Computed values

Q: What does rev-vdW-DF2 give for the (100) surface of Rh2Si (Pnma) (outer planes as cut: Rh/Rh/Rh/Rh at depths of 0.0/0.7/1.0/1.7 Å, axes: 5.5 × 3.9 × 7.4 Å) (remark: not checked against measurements)?
A: The surface energy (at mid-range chemical potentials) is 3.04 J/m², the surface energy (Si-poor limit) is 2.78 J/m² and the surface energy (Si-rich limit) is 3.30 J/m².

Q: What does LDA on r2SCAN+rVV10 geometries give for a free-standing (110) film of 3 cation layers cut from zinc blende (F-43m) GaN (indexed on a 4.5 × 4.5 × 4.5 Å cell, bare) (remark: not checked against measurements)?
A: The surface energy (mean of both faces) is 2.21 J/m², the excess energy over wurtzite bulk (P63mc) is 1327.9 meV per cation, the energy of the crystal that it was cut from relative to the bulk wurtzite (P63mc) phase is 11.4 meV per cation and the magnitude of the vacuum potential step across the slab is 0.00 eV.

Task: estimate the RPBE//rev-vdW-DF2 result for a titanium trialuminide(213) slab (I4/mmm) (outer planes as cut: Ti/Al/Al/Al at depths of 0.0/0.4/0.7/1.1 Å, axes: 3.8 × 3.8 × 8.6 Å) (remark: not checked against measurements).
Answer: surface energy (at mid-range chemical potentials) 1.91 J/m²

Q: What does one-shot HSE06 on r2SCAN+rVV10 orbitals and geometries give for a free-standing (011) film of 4 cation layers cut from monoclinic (P21/c) ZrO2 (bare) (remark: not checked against measurements)?
A: The surface energy (mean of both faces) is 1.42 J/m² and the ΔE<sub>tot</sub> w.r.t. the bulk P21/c phase is 840.3 meV per cation.

Q: What does r2SCAN+rVV10 give for a free-standing (001) film of 6 cation layers cut from anatase (I41/amd) TiO2 (bare) (remark: not checked against measurements)?
A: The surface energy (mean of both faces) is 1.36 J/m² and the magnitude of the vacuum potential step across the slab is 0.00 eV.

Q: What does optB88-vdW//rev-vdW-DF2 give for an iridium monosilicide(111) slab (Pnma) (outer planes as cut: Si/Ir/Si2/Ir at depths of 0.0/0.2/0.3/0.5 Å, axes: 5.6 × 3.3 × 6.3 Å) (remark: not checked against measurements)?
A: The surface energy (at mid-range chemical potentials) is 1.73 J/m².

Task: estimate the one-shot HSE06 on r2SCAN+rVV10 orbitals and geometries result for a free-standing (100) film of 6 cation layers cut from polar orthorhombic (Pca21) HfO2 (polar axis c, with 1 NH3 taken up on each face per 25 Å² cell) (remark: not checked against measurements).
Answer: surface energy (mean of both faces, relative to the crystal and free NH3 at 0 K) 0.89 J/m², formation energy relative to monoclinic P21/c bulk and gas-phase NH<sub>3</sub> at 0 K 304.5 meV per cation, parent bulk phase energy with the monoclinic (P21/c) bulk set to zero 71.9 meV per cation and adsorption energy per NH<sub>3</sub> relative to the bare film (negative if favorable) -1.019 eV

Task: estimate the PBEsol on r2SCAN+rVV10 geometries result for a freestanding Hf<sub>0.5</sub>Zr<sub>0.5</sub>O<sub>2</sub> membrane with (110) faces and 6 cation layers, derived from the tetragonal P42/nmc polymorph (indexed on a 3.6 × 3.6 × 5.2 Å cell, Hf and Zr in alternate planes, at +1.5% biaxial strain, bare, held to its symmetry) (remark: not checked against measurements; keeps its phase only while its symmetry is held).
Answer: surface energy (mean of both faces, relative to the equally strained crystal) 1.95 J/m², relative energy (unstrained monoclinic P21/c bulk taken as zero) 677.9 meV per cation and magnitude of the vacuum potential step across the slab 0.00 eV